DFT results

According to RPBE at r2SCAN's lattice, Mg on Si's site next to Sc on Si's site in 4H-SiC (P63mc) (4H polytype, charge -1, Cs symmetry, local vibrational mode: the 2nd highest of 3, mostly of atoms other than the defect's Mg, in a phonon gap) (remark: its lab check passed, but had no case like this; the ground state's spin is unsure) has a harmonic vibrational frequency of 671 cm-1.
At the PBEsol level, the band of the symmetric Hf-O stretch of O bonded to two Hf (one mode per cell) at the reacting site after the step O-H* + O-HfCl3* → (O)2HfCl2* + HCl (earlier: HfCl4 binds at O-H and loses Cl as HCl) on amorphous HfO2 surface carrying 6.7 × 10¹⁴ OH/cm² (computational cell 1.2 nm² in area) (remark: such values missed their lab check in r2SCAN+rVV10; one small patch, and a learned potential made the glass; the product may have lower forms) shows a harmonic frequency of 598 cm-1.